Simulation summary

* AgBiF4 in I41/amd: r2SCAN shifted to the HSE06 gap+SOC direct absorption onset at α = 1 μm⁻¹ 4.27 eV, calculated optical absorption onset relative to Eg 0.07 eV, direct absorption onset at α = 10 μm⁻¹ 4.63 eV, coefficient of direct absorption for 589 nm light 0.00 per μm, η_max of an ideal 0.5 μm thick solar cell (direct transitions only) 0.0 %
* LiHoW2O8 in P2/c: r2SCAN shifted to the HSE06 gap (remark: 4f levels left out) direct absorption onset at α = 1 μm⁻¹ 5.27 eV, calculated optical absorption onset relative to Eg 0.17 eV, direct absorption onset at α = 10 μm⁻¹ 5.35 eV, coefficient of direct absorption for 589 nm light 0.00 per μm, η_max of an ideal 0.5 μm thick solar cell (direct transitions only) 0.0 %
* orthorhombic LiH₂PO₄ in Pna2₁: r2SCAN shifted to the HSE06 gap direct absorption onset at α = 1 μm⁻¹ 8.58 eV, calculated optical absorption onset relative to Eg 1.03 eV, direct absorption onset at α = 10 μm⁻¹ 9.34 eV, coefficient of direct absorption for 589 nm light 0.00 per μm, η_max of an ideal 0.5 μm thick solar cell (direct transitions only) 0.0 %
* rhombohedral Sr₂NCl in R-3m: r2SCAN shifted to the HSE06 gap direct absorption onset at α = 1 μm⁻¹ 2.94 eV, calculated optical absorption onset relative to Eg 0.02 eV, direct absorption onset at α = 10 μm⁻¹ 3.68 eV, coefficient of direct absorption for 589 nm light 0.00 per μm, η_max of an ideal 0.5 μm thick solar cell (direct transitions only) 5.2 %
* triclinic C₁₀H₆CuN₆O₈ in P-1: r2SCAN+rVV10 shifted to the HSE06 gap direct absorption onset at α = 1 μm⁻¹ 4.09 eV, calculated optical absorption onset relative to Eg 0.40 eV, direct absorption onset at α = 10 μm⁻¹ 4.70 eV, coefficient of direct absorption for 589 nm light 0.00 per μm, η_max of an ideal 0.5 μm thick solar cell (direct transitions only) 0.0 %
* monoclinic Tl₆ICl₅ in C2/m: r2SCAN+rVV10 shifted to the HSE06 gap direct absorption onset at α = 1 μm⁻¹ 2.90 eV, calculated optical absorption onset relative to Eg 0.13 eV, direct absorption onset at α = 10 μm⁻¹ 3.72 eV, coefficient of direct absorption for 589 nm light 0.00 per μm, η_max of an ideal 0.5 μm thick solar cell (direct transitions only) 5.9 %
* monoclinic Ba₃PbO₄ in C2/m: r2SCAN shifted to the HSE06 gap+SOC direct absorption onset at α = 1 μm⁻¹ 3.53 eV, calculated optical absorption onset relative to Eg 0.41 eV, direct absorption onset at α = 10 μm⁻¹ 3.93 eV, coefficient of direct absorption for 589 nm light 0.00 per μm, η_max of an ideal 0.5 μm thick solar cell (direct transitions only) 1.0 %
* trigonal Mg₂Cd₂O₃(OH)₂ in P-3m1: r2SCAN+rVV10 shifted to the HSE06 gap direct absorption onset at α = 1 μm⁻¹ 2.93 eV, calculated optical absorption onset relative to Eg 0.18 eV, direct absorption onset at α = 10 μm⁻¹ 4.34 eV, coefficient of direct absorption for 589 nm light 0.00 per μm, η_max of an ideal 0.5 μm thick solar cell (direct transitions only) 4.3 %
* tetragonal Fr₂SrTa₂O₇ in I4/mmm: r2SCAN shifted to the HSE06 gap direct absorption onset at α = 1 μm⁻¹ 4.69 eV, calculated optical absorption onset relative to Eg 1.13 eV, direct absorption onset at α = 10 μm⁻¹ 5.29 eV, coefficient of direct absorption for 589 nm light 0.00 per μm, η_max of an ideal 0.5 μm thick solar cell (direct transitions only) 0.0 %
* K2Bi2Al2O7 in P-3m1: r2SCAN shifted to the HSE06 gap direct absorption onset at α = 1 μm⁻¹ 4.76 eV, calculated optical absorption onset relative to Eg 0.26 eV, direct absorption onset at α = 10 μm⁻¹ 4.94 eV, coefficient of direct absorption for 589 nm light 0.00 per μm, η_max of an ideal 0.5 μm thick solar cell (direct transitions only) 0.0 %
* C10H14CdN8O2 in P-1: r2SCAN+rVV10 shifted to the HSE06 gap direct absorption onset at α = 1 μm⁻¹ 6.14 eV, calculated optical absorption onset relative to Eg 0.12 eV, direct absorption onset at α = 10 μm⁻¹ 6.24 eV, coefficient of direct absorption for 589 nm light 0.00 per μm, η_max of an ideal 0.5 μm thick solar cell (direct transitions only) 0.0 %
* NaInF3 in C2/m: r2SCAN shifted to the HSE06 gap direct absorption onset at α = 1 μm⁻¹ 4.59 eV, calculated optical absorption onset relative to Eg 1.17 eV, direct absorption onset at α = 10 μm⁻¹ 4.87 eV, coefficient of direct absorption for 589 nm light 0.00 per μm, η_max of an ideal 0.5 μm thick solar cell (direct transitions only) 0.0 %
* trigonal NaSrYBr₆ in P-31c: r2SCAN+rVV10 shifted to the HSE06 gap direct absorption onset at α = 1 μm⁻¹ 5.48 eV, calculated optical absorption onset relative to Eg 0.23 eV, direct absorption onset at α = 10 μm⁻¹ 5.60 eV, coefficient of direct absorption for 589 nm light 0.00 per μm, η_max of an ideal 0.5 μm thick solar cell (direct transitions only) 0.0 %
* Cs2Pb(SO4)2 in R-3m: r2SCAN shifted to the HSE06 gap direct absorption onset at α = 1 μm⁻¹ 5.98 eV, calculated optical absorption onset relative to Eg 0.11 eV, direct absorption onset at α = 10 μm⁻¹ 6.13 eV, coefficient of direct absorption for 589 nm light 0.00 per μm, η_max of an ideal 0.5 μm thick solar cell (direct transitions only) 0.0 %
* FeHfSbO6 in P42nm: r2SCAN+U shifted to the HSE06 gap direct absorption onset at α = 1 μm⁻¹ 3.87 eV, calculated optical absorption onset relative to Eg 0.45 eV, direct absorption onset at α = 10 μm⁻¹ 4.29 eV, coefficient of direct absorption for 589 nm light 0.00 per μm, η_max of an ideal 0.5 μm thick solar cell (direct transitions only) 0.2 %
* tetragonal CsIF₈ in P4/nmm: r2SCAN shifted to the HSE06 gap direct absorption onset at α = 1 μm⁻¹ 4.83 eV, calculated optical absorption onset relative to Eg 0.76 eV, direct absorption onset at α = 10 μm⁻¹ 5.25 eV, coefficient of direct absorption for 589 nm light 0.00 per μm, η_max of an ideal 0.5 μm thick solar cell (direct transitions only) 0.0 %
* (C2H10N2)Br2 in C2/m: r2SCAN+rVV10 shifted to the HSE06 gap direct absorption onset at α = 1 μm⁻¹ 5.97 eV, calculated optical absorption onset relative to Eg 0.06 eV, direct absorption onset at α = 10 μm⁻¹ 6.11 eV, coefficient of direct absorption for 589 nm light 0.00 per μm, η_max of an ideal 0.5 μm thick solar cell (direct transitions only) 0.0 %
* trigonal KCaCrBr₆ in P-31c: r2SCAN+U+rVV10 shifted to the HSE06 gap direct absorption onset at α = 1 μm⁻¹ 3.35 eV, calculated optical absorption onset relative to Eg 0.02 eV, direct absorption onset at α = 10 μm⁻¹ 3.51 eV, coefficient of direct absorption for 589 nm light 0.00 per μm, η_max of an ideal 0.5 μm thick solar cell (direct transitions only) 2.0 %
* monoclinic Na₂Ca₃Si₃O₁₀ in C2/c: r2SCAN shifted to the HSE06 gap direct absorption onset at α = 1 μm⁻¹ 6.84 eV, calculated optical absorption onset relative to Eg 0.61 eV, direct absorption onset at α = 10 μm⁻¹ 7.61 eV, coefficient of direct absorption for 589 nm light 0.00 per μm, η_max of an ideal 0.5 μm thick solar cell (direct transitions only) 0.0 %
* monoclinic C₁₂H₁₀Cl₂N₆S₂Zn in C2/c: r2SCAN+rVV10 shifted to the HSE06 gap direct absorption onset at α = 1 μm⁻¹ 3.19 eV, calculated optical absorption onset relative to Eg 0.36 eV, direct absorption onset at α = 10 μm⁻¹ 3.24 eV, coefficient of direct absorption for 589 nm light 0.00 per μm, η_max of an ideal 0.5 μm thick solar cell (direct transitions only) 2.5 %
* orthorhombic CsGdZnSe₃ in Cmcm: r2SCAN+rVV10 shifted to the HSE06 gap direct absorption onset at α = 1 μm⁻¹ 3.21 eV, calculated optical absorption onset relative to Eg 0.17 eV, direct absorption onset at α = 10 μm⁻¹ 3.49 eV, coefficient of direct absorption for 589 nm light 0.00 per μm, η_max of an ideal 0.5 μm thick solar cell (direct transitions only) 2.7 %
* Ag2UO2F4 in C2/m: r2SCAN shifted to the HSE06 gap direct absorption onset at α = 1 μm⁻¹ 3.74 eV, calculated optical absorption onset relative to Eg 0.12 eV, direct absorption onset at α = 10 μm⁻¹ 3.92 eV, coefficient of direct absorption for 589 nm light 0.00 per μm, η_max of an ideal 0.5 μm thick solar cell (direct transitions only) 0.4 %
* RbMnScF6 in P312: r2SCAN+U shifted to the HSE06 gap direct absorption onset at α = 1 μm⁻¹ 6.01 eV, calculated optical absorption onset relative to Eg 0.39 eV, direct absorption onset at α = 10 μm⁻¹ 9.15 eV, coefficient of direct absorption for 589 nm light 0.00 per μm, η_max of an ideal 0.5 μm thick solar cell (direct transitions only) 0.0 %
* triclinic AgGa(IO₃)₄ in P-1: r2SCAN+rVV10 shifted to the HSE06 gap direct absorption onset at α = 1 μm⁻¹ 4.30 eV, calculated optical absorption onset relative to Eg 0.04 eV, direct absorption onset at α = 10 μm⁻¹ 4.72 eV, coefficient of direct absorption for 589 nm light 0.00 per μm, η_max of an ideal 0.5 μm thick solar cell (direct transitions only) 0.0 %